DFT results

DFT-r2SCAN predicts that tetragonal Mg2MnRh9 [#123] has a magnesium electric field gradient (Vzz) of 0.04 ×10²¹ V/m², a manganese electric field gradient (Vzz) of -0.65 ×10²¹ V/m², an electric field gradient asymmetry η at the manganese nucleus of 0.00, a size of the Mn NMR quadrupolar coupling CQ of 5.18 MHz and a highest Mn NQR frequency of 1.56 MHz.
DFT-HSE06 predicts that rhombohedral ScNb3(PO4)6 [#146] has a calculated direct band gap of 4.59 eV and a calculated fundamental gap including spin–orbit effects of 4.56 eV.